Computed values

r2SCAN+rVV10 gives the reaction Si3H8(g) + H* → SiH3* + Si2H6(g) (exchange with a surface group; the molecule's Si atom gives one of its own H atoms to the leaving group, and takes the surface's) at a surface Si atom on biaxially strained H-covered Si(001)-(2×1), ε = +1.5% (surface supercell of 2.44 nm²) a product-state bond length of the newly formed Si–Si bond of 2.34 Å and an interatomic distance of the newly created Si-H bond in the reaction product of 1.49 Å.